compound & symmetry & system & functional & remark & result \\
\hline
A15 PtNb3 & Pm-3n & Ru_Pt, dopant: Ru, 12.5% & DFT-r2SCAN & - & a 5.168 Å; ⟨dNN⟩ (dopant site, 12-fold coordination) 2.866 Å; change in average atomic volume -0.168 % \\
intermetallic YCo2Ga2 & I4/mmm & - & DFT-HSE06 & - & computed E_gap 0.00 eV \\
intermetallic Ti5In2Sn & I4/mmm & (1 0 0) surface, 10.3-Å-thick slab & DFT-HSE06 & - & DOS within ~0.2 eV of EF 0.722 states/eV per atom \\
SiGe & C2/m & (0 0 1) surface, H-terminated 6.7 Å slab & DFT-PBEsol & doubtful: the cell's symmetry or starting geometry may have kept it from a lower structure & E_vac − E_CBM 3.46 eV \\
In2Ga5P3Sb4 & R3m & Ge substituting for Sb (site 1 of 4), 8.33% Ge & DFT-r2SCAN & - & a 4.195 Å; unit cell dimension c 72.48 Å; ⟨dNN⟩ (dopant site, 4-fold coordination) 2.439 Å; change in average atomic volume -1.357 % \\
intermetallic FeCo2Ni2 & R3m & (11-20) surface, 3.7-Å-thick slab & DFT-PBEsol & - & magnetic moment per atom 1.57 Bohr magnetons per atom \\
LaPo (lanthanum polonide) & Fm-3m & - & DFT-r2SCAN & - & computed E_gap 0.00 eV \\
NbMo8 & I4/mmm & neutral C interstitial, 27-atom cell, Nb-rich & rev-vdW-DF2 & doubtful: it includes the strain energy of another functional's geometry & formation energy 1.04 eV \\
Cd4Te2SSe & Cm & - & PET-OMat-S (machine-learned potential) & - & Voigt–Reuss–Hill shear modulus 14.38 GPa; Young's modulus (Voigt–Reuss–Hill average) 38.54 GPa; maximum zone-centre vibrational frequency of the computational cell 227.6 1/cm; ΔE_mix vs. Cm Cd4S3Se and Cm Cd4Te3Se 17.34 meV/atom; isotropic Poisson ratio (VRH) 0.341; speed of sound (longitudinal, polycrystalline) 3.351 km/s \\
Sc2AlInSe6 (scandium aluminum indium selenide) & Cm & - & rev-vdW-DF2 & doubtful: the cell and its end members may not have kept one structure & ΔE_mix vs. Cmc21 ScInSe3 and Cmc21 ScAlSe3 7.217 meV/atom \\
Si6CGe5 & Pm & - & N12 & - & DOS within ~0.4 eV of EF 0.072 states/eV per atom \\
ZrTeSe4 & P2/m & - & DFT (LDA) & doubtful: it includes the strain energy of another functional's geometry & E_f -0.65 eV per atom \\
Ni3AgSn2Sb (nickel silver tin antimonide) & Cm & - & MACE-MPA-0 (machine-learned potential) & - & Voigt–Reuss–Hill shear modulus 33.24 GPa; Young's modulus (Voigt–Reuss–Hill average) 88.56 GPa; isotropic Poisson ratio (VRH) 0.332; speed of sound (longitudinal, polycrystalline) 3.925 km/s; isotropic aggregate VS 1.967 km/s; Debye temperature (elastic) 251.8 K \\
intermetallic Ca3Mg3In2 & P-62m & Mg_In^×, 24-atom supercell, elemental reference states & PET-OMAD-S (machine-learned potential) & - & formation energy 0.91 eV \\
MnCl4 (manganese tetrachloride) & P2/c & Cl_i^×, 30-atom supercell, Cl-rich conditions & mBEEF & doubtful: it includes the strain energy of another functional's geometry & formation energy 1.16 eV \\
InAlI4 (indium aluminum iodide) & P21/m & In_i^×, supercell size: 24 atoms & DFT-HSE06 & - & computed largest eigenvalue gap in the neighborhood of the Fermi level 2.403 eV; computed E_LUMO − E_HOMO 0.000 eV \\